Calculated properties

r2SCAN+rVV10 predicts that the reaction O-H* + MoO2Cl2 → O-MoO2Cl* + HCl at a full inhibitor layer of tris(dimethylamino)(methyl)silane (bound by SiMe(NMe2)3 + H* → SiC5H15N2* + C2H7N; 1.4 per nm²) on amorphous SiO2 with 4.1 OH/nm² (1.45 nm² supercell) (remark: one patch of a glass that a learned potential made; the slab has a lower form) has a H–Cl distance of the forming or breaking bond in the activated complex of 1.79 Å, a Mo–O distance of the forming or breaking bond in the activated complex of 2.13 Å, a shortest reacting O–H distance at the TS (of 3) of 1.04 Å, a longest of 3 reacting O–H distances in the TS geometry of 1.43 Å and a Mo–Cl distance of the forming or breaking bond in the activated complex of 2.54 Å. r2SCAN+rVV10 gives GaN with 8.33% cation-site La doping in the layered-hexagonal (h-BN-type) phase, layers held planar (film constrained in plane to the (0001) net of the wurtzite phase, equibiaxial strain -1%, alloy modeled by one Ga44La4N48 SQS) (remark: the same calculation in HSE06 missed its lab check) a calculated band gap (counting any defect levels) of 1.69 eV. rev-vdW-DF2 predicts that CH2NCH adsorbed on the Si-terminated NiSi2(111) surface (remark: the surface itself rearranges) has a shortest adsorbate-to-substrate C–Si bond distance of 1.85 Å, a shortest adsorbate-to-substrate N–Si bond distance of 1.91 Å, an intra-adsorbate C–H bond length of 1.10 Å and a longest C-N bond length in the adsorbate of 1.45 Å. DFT (r2SCAN) predicts that an added chlorine atom in amorphous Ru50Ta50 (in one cell, at the most stable site, with nearby atoms Ru 2.37, Ru 2.48, Ta 2.48, Ru 2.51, Ta 2.62, Ta 2.70 Å away) (remark: a learned potential made the glass) has a Bader charge QB of chlorine of -0.75 e, an estimated chlorine partial volume v_Cl of 15.9 Å3 and a max. displacement u_max of the host atoms (reached by Ru) of 1.30 Å. DFT (r2SCAN) predicts that S substituting for Al at the coincidence interface of Al3Sc(111) with N-terminated WC-type TaN(0001) (one solute atom per 0.87 nm², matched at 1:4 surface cells, rotated by 0°, TaN strained by -1.6% and -1.6%) (remark: not checked against measurements; an idealized interface, with no sites tried inside the TaN; the fracture surfaces are metastable; the conductor would break within itself first) has a substitutional-solute segregation energy to the Al3Sc fracture surface from bulk Al3Sc (negative for favorable segregation) of -1.93 eV. optB88-vdW//rev-vdW-DF2 gives the elementary step SiH2N(C(CH3)(NCH3))(CH3)* → SiH2* + Me-amd* on the (10-11) surface of ruthenium (Me-amd: N,N'-dimethylacetamidinate) (remark: the same calculation in rev-vdW-DF2 missed its lab check) a barrier height from the adsorbed reactant to the transition state of 0.59 eV. transition-state theory on rev-vdW-DF2//r2SCAN+rVV10 gives the reaction RuO4 → RuO3* + O* at a full inhibitor layer of HCOOH (bound by HCOOH → CHO2* + ½ H2; 6.7 per nm²) on clean Cu(111) (in-plane cell area 1.48 nm², pressure of the gas 10 Pa) (remark: not checked against measurements; a surface atom is drawn up, over an unknown barrier; an unconfirmed saddle; the inhibitors move aside, over an unknown barrier; with estimated vibrations) a log10 of the surface reaction rate constant relative to the adsorbed state, k in s⁻¹, T = 250 °C of 1.4. harmonic transition-state theory on rev-vdW-DF2 predicts that bond cleavage in Ta(CH3O)2(NH)* yielding Ta(CH3O)2N* + H* on ε-TaN(10-11) terminated by N atoms (remark: this method missed its lab check on barriers) has a log10 of the rate constant of the forward reaction in s⁻¹ at 200 °C of 3.9, a log10 of the rate constant of the forward reaction in s⁻¹ at 300 °C of 5.5, a log10 of the rate constant of the forward reaction in s⁻¹ at 400 °C of 6.6 and a base-10 logarithm of the per-site reverse rate constant in s⁻¹ at 300 °C and unit coverages of -1.3. scalar-relativistic ωB97M-V gives the isolated neutral Mn–Kr diatomic system (head-on approach along the lowest potential curve found, at the stated c.m. energy) (remark: not checked against measurements) a closest-approach distance at 1 eV of 2.448 Å, a closest-approach distance at 3 eV of 2.017 Å, a closest-approach distance at 10 eV of 1.650 Å, a closest-approach distance at 30 eV of 1.343 Å, a closest-approach distance at 100 eV of 1.043 Å and a closest-approach distance at 300 eV of 0.804 Å. HSE06 ΔSCF on r2SCAN+rVV10 geometries gives an F atom (bonded to Mo; accepting an H bond from O; one of 4 alike) of intact adsorbed MoF6 on amorphous InGaZnO4 with 6.9 OH groups/nm² (coverage = 0.86/nm2) (remark: its lab check passed, but had no case like this; one small patch, and a learned potential made the glass; the surface is metastable, as it has a lower form; at best metastable, as a reacted form is lower; a bond of the surface opens) a F 1s core ionization energy (relative to the vacuum level of the surface with no adsorbate, calibrated using one experimental peak) of 689.62 eV. r2SCAN ΔSCF on HSE06 geometries gives a Ga atom (bonded to 5 O at 1.91 to 2.12 Å; 1.0 Å into the amorphous In3GaZn2O8 from the interface) in a stack of amorphous In3GaZn2O8 with an amorphous Al2O3 overlayer (remark: atoms' shifts narrowly missed their lab check; one small model of the interface) a Ga 2p CLS vs. mean BE inside a-In3GaZn2O8 of 0.37 eV. rev-vdW-DF2//r2SCAN+rVV10 gives the reaction Si-H* + Si2H6 → Si-SiH3* + SiH4 on H-terminated Si(110) (one H per top-layer Si atom) (1.25 nm² supercell) (remark: not checked against measurements) an E(adsorbed products) − E(separated reactants) of -0.39 eV, an overall reaction energy, separated reactants to separated products of -0.22 eV and a ΔE_des (gaseous product) of 0.17 eV. rev-vdW-DF2 gives WO((CH3)3CN)* → W((CH3)3CN)* + O* on W(110) (remark: this method missed its lab check; the saddle has no imaginary mode on a rigid slab; the barrier may be too low, as DFT didn't follow the whole path) a barrier height from the adsorbed reactant to the transition state of 1.00 eV. ωB97M-V/SMD//B3LYP-D4 gives Al-N bond breaking by HF(aq) in AlN modeled as an Al(OH)2(H2O)-NHAl(OH)2(H2O) cluster (3 additional explicit H₂O, etchant at 1 mol L⁻¹, path starting with binding of the new group at the metal center) (remark: this method missed its lab check; the change with temperature is unreliable; the metal has fewer neighbors than in many solids, so may react far more easily than its film; the metal may hold too few waters; ωB97M-V's barriers on metals are below measured ones; forms with a further bridge, which can be much lower, were left out) a maximum Gibbs energy rise from the reactants or any minimum to a later transition state at 80 °C of 46.2 kJ/mol and a log10 of the per-bond transition state theory rate in s⁻¹ at 80 °C in 1 M etchant of 6.0. HSE06 on r2SCAN+rVV10 geometries gives a freestanding rutile-type SnO2 (P42/mnm) nanosheet with (100) faces and a thickness of 3 cation layers (no adsorbates) (remark: not checked against measurements) a specific surface energy (mean of both faces) of 1.32 J m⁻², an energy difference ΔE relative to the bulk tetragonal rutile (P42/mnm) phase of 838.0 meV per cation and an abs. face-to-face vacuum-level offset of 0.00 eV. scalar-relativistic ωB97M-V gives the isolated neutral Tc–Hf diatomic system (lowest potential curve found, separated-atom asymptote set to zero) (remark: not checked against measurements; lacks spin-orbit coupling, which matters here) an interaction potential at an internuclear distance of 1.1 Å of 123.3 eV, an interaction potential at an internuclear distance of 1.2 Å of 72.74 eV, an interaction potential at an internuclear distance of 1.3 Å of 41.92 eV, an interaction potential at an internuclear distance of 1.4 Å of 22.98 eV, an interaction potential at an internuclear distance of 1.5 Å of 11.44 eV and an interaction potential at an internuclear distance of 1.6 Å of 4.661 eV. LC-ωPBE-D3(BJ)/SMD//B3LYP-D4 predicts that the rupture of the Ge–H bond in GeH(GeH3)2-H (a cluster representing germanium) on reaction with OH⁻ in aqueous medium (1 further explicit water, etchant at 1 mol/L, an alternative to the lowest path found, direct path with no adduct) (remark: this method missed its lab check; with so few waters the separated reactants lie too high, so the etchant seems too reactive; ωB97M-V's barriers for Ge and SiGe are far above those from measured etch rates) has a maximum Gibbs energy rise from the reactants or any minimum to a later transition state at 25 °C of 117.2 kJ/mol. RPBE//r2SCAN+rVV10 gives the reaction AsH3(g) + Cl* → AsH2* + HCl(g) (exchange with a surface group; the two bonds swap partners) at a surface Ge atom next to Ge on Si(001)-2x1:Cl (2.36 nm² surface cell) (remark: not checked against measurements; includes a rearrangement after desorption) an energetic span of the reaction path, desorption included (largest rise from any state to a later one) of 1.64 eV. r2SCAN+rVV10 + SOC predicts that isolated Au adatom on an unsupported 1T-HfS2 monolayer (remark: depends on the cell's size; such values missed their lab check) has a transition level ε(0/-) measured from the VBM of 1.73 eV, a transition level ε(0/-) measured down from the CBM of -0.17 eV and an ε(0/-1) − E_vac of -4.91 eV. RPBE on r2SCAN geometries gives Al_Cu in a-Cu50Zr50 (sample mean, one value per site) (remark: not checked against measurements; a learned potential made the glass; some hops end in hardly any well; only 2 sites gave a value; sites were chosen for an easy hop of the host's atom) a migration barrier into a neighboring Cu vacancy of 1.43 eV. r2SCAN + SOC predicts that YMgCu4 (F-43m) (remark: not checked against measurements) has an EPC constant λ of 0.254, a transport EPC constant λtr of 0.255 and a logarithmic average phonon frequency ω_log of 15.7 meV. RPBE//rev-vdW-DF2 predicts that cyclic CCHCHCHCH adsorbed on the Si-terminated HfSi(210) surface (lattice parameters b < c < a) (remark: the same calculation in rev-vdW-DF2 missed its lab check) has a formation energy with CH4(g) and H2(g) as reference states of 6.30 eV. hybrid DFT (HSE06) gives the complex formed by a Cl-on-C substitution and interstitial O (Cl_C–O_i) in 4H-SiC (P63mc, hexagonal) (4H polytype, charge 0, spin 1/2, on the quasi-cubic site of C, about Cs symmetry, nucleus: Cl with 2 Si at 2.10 to 2.21 Å and 1 O at 2.29 Å, part of the defect, 2.21 Å from the atom with the most spin) a ³⁵Cl nuclear quadrupole coupling constant e²qQ/h of -28.6 MHz, an asymmetry parameter η of 0.14, an integrated spin magnetization in the atom's Voronoi volume of 0.020 electrons, a s-orbital spin population in the atom's PAW sphere of 0.008 electrons, a l = 1 component of the spin population in the atom's PAW sphere of 0.002 electrons and a d-projected spin magnetization within the atom's PAW sphere of 0.005 electrons. r2SCAN+rVV10//rev-vdW-DF2 gives the reaction Co(acac)2* + H* → Co(acac)* + Hacac* on Co/Si-terminated CoSi(100) (Hacac: acetylacetone (enol), acac: acetylacetonate) (remark: this method puts whole depositions too far uphill; the energy of spin polarization is rev-vdW-DF2's; the slab's lower magnetic state isn't used) an energy of reaction with all species adsorbed separately of -0.14 eV. DFT (r2SCAN) gives Hg on In's site in bixbyite In2O3 (Ia-3) (in its lowest form at each charge) (remark: not checked against measurements) a transition level ε(0/-) measured from the VBM of 1.10 eV, a d(ET − EV)/dp, 0/-1 level of 13 meV/GPa and a pressure derivative of the (0/-1) level depth below the conduction-band minimum of 20 meV/GPa. LAK on r2SCAN geometries gives an O atom (bonded to 2 In and 2 Zn; 3.66 Å from the defect) at interstitial H (charge +1; as a hydroxyl; nearest metals Zn at 2.4 Å, Zn at 2.6 Å, Zn at 2.6 Å, Zn at 2.6 Å and Zn at 2.7 Å) in a-InZnO (In:Zn = 1:2) (remark: such values missed their lab check; a learned potential made the glass; the structure isn't a minimum in HSE06) an electric quadrupole coupling constant C_Q of the O-17 nucleus of 1.12 MHz. rev-vdW-DF2//r2SCAN+rVV10 predicts that RuO4 adsorbed on a bare anatase TiO2(101) slab (adsorbed as the whole molecule, 0.86 per square nanometre) (remark: not checked against measurements) has an adsorption energy E_ads (negative = exothermic) of -0.62 eV. a collision-limit estimate on r2SCAN-D4//PBE0-D3(BJ) gives the gas-phase reaction Co(MeCp)(CO)2 → Co(MeCp)(CO) + CO (remark: not checked against measurements) an upper bound on log10(k∞/s⁻¹) at 200 °C of -2.8, an upper bound on log10(k∞/s⁻¹) at 300 °C of 1.0 and an upper bound on log10(k∞/s⁻¹) at 400 °C of 3.6. r2SCAN-D4//ωB97X-D3(BJ) predicts that gaseous Co(MeCp)2 (name: bis(methylcyclopentadienyl)cobalt) has a quartet–doublet electronic energy gap (EQ − ED) of 0.68 eV. HSE06 on r2SCAN+rVV10 geometries predicts that a freestanding (010)-oriented monoclinic HfO2 (P21/c) thin film with a thickness of 6 cation layers (H2O uptake: 3 per 26 Å² per face) (remark: not checked against measurements; some molecules are loosely bound and turn easily; sensitive to the arrangement of H; the k-mesh can miss a band edge) has a two-surface average ionization energy (IE) of 6.54 eV, an electron affinity referenced to the mean vacuum level of the two surfaces of 0.78 eV and a calculated band gap (counting any surface states) of 5.76 eV. r2SCAN with HSE06 band edges gives an Y-on-Zr substitution (Y_Zr) in orthorhombic PbZrO3 (using elemental reference phases for the atomic chemical potentials) (remark: not checked against measurements) a midgap formation energy of 0.88 eV and a thermodynamically stable charge state at EF = E_VBM + Eg/2 of -1 e. hybrid DFT (HSE06) predicts that Pca2_1 Hf0.5Zr0.5O2:(Y,Ce) with 12.5% Y and 6.25% Ce on the cation sublattice and 3.12% charge-compensating V_O on the O sublattice (unstressed, one Hf13Zr13Y4Ce2O62 special quasi-random structure, single-domain, long axis labelled 1, positive 3 along the polarization relative to the fluorite parent phase) (remark: not checked against measurements; the polar phase is strongly distorted; a more distorted form of the stress-free polar phase is lower; functionals disagree widely) has a piezoelectric charge constant d33 of -0.4 pm/V and a clamped-film piezoelectric coefficient d33,f along c of -0.44 pm/V.